compound & space group & system & theory & remark & result \\
\hline
C & Fd-3m & interstitial Au & DD-RSH-CAM & the guest may have taken a host atom's site & closest gold–carbon distance, charge state +2 1.91 Å; closest gold–carbon distance, charge state +1 1.90 Å; closest gold–carbon distance, charge state 0 1.87 Å; closest gold–carbon distance, charge state -1 1.87 Å \\
4H-silicon carbide & - & interstitial Au & DFT (r2SCAN) & the guest may have taken a host atom's site; this charge state isn't settled & closest gold–carbon distance, charge state +3 2.07 Å \\